Computed values

Measurements on HfO2 (P21/c) find a static permittivity of 17 (monoclinic). When monoclinic hafnium oxide is calculated with r²SCAN, the ε_s is 17.7.
When InAlP2 (P-4m2) (+3% biaxial strain in the (100) plane, other dimensions held) is calculated with GGA-PBEsol (remark: doubtful), the ε_s is 12.9.
When La5YO9 (P31m) is calculated with GGA-PBEsol, the ε_s is 26.5.
When K3AlP2 (Ibam) (+0.8% biaxial strain in the (001) plane) is calculated with r²SCAN (remark: doubtful), the ε_s is 10.2.
When Ca4AsSeSCl (I-4m2) is calculated with r²SCAN+D3(BJ), the ε_s is 11.5.
We ran GGA-PBEsol on Ti₂ZrO₆ (Cm) (at 2.5 GPa) and found that its ε_s is 33.0.
We ran r²SCAN on Al₄GaInP₆ (P3m1) (-3% biaxial strain in the (0001) plane) and found that its ε_s is 10.0.
We ran r²SCAN on Pb3SnO6 (R-3) and found that its ε_s is 57.9.
We ran r²SCAN on WHfK₂O₆ (Fm3̄m) and found that its ε_s is 95.3.
We ran r²SCAN on CaZnOS (P63mc) (+0.75% uniaxial strain along [11-20]) and found that its ε_s is 10.4.
As measured, unstrained Si3N4 (phase not stated) has a static permittivity of 7 (microwave). When γ-Si3N4 (Fd-3m) (+5.4% shear strain between [001] and [110]) is calculated with GGA-PBEsol, the ε_s is 12.7.
When Cs₅F₄I (C2/m) is calculated with GGA-PBEsol, the ε_s is 8.9.
When yttrium niobate (Cmcm) is calculated with GGA-PBEsol, the ε_s is 10.7.
When BaAu2HfSe3S (P1) is calculated with GGA-PBEsol, the ε_s is 15.2.
We ran GGA-PBEsol on Zn₂MgO₃ (Cmc2₁) and found that its ε_s is 8.2.
We ran r²SCAN+D3(BJ)-ATM on Rb3K3OTe2 (Fmm2) and found that its ε_s is 8.6.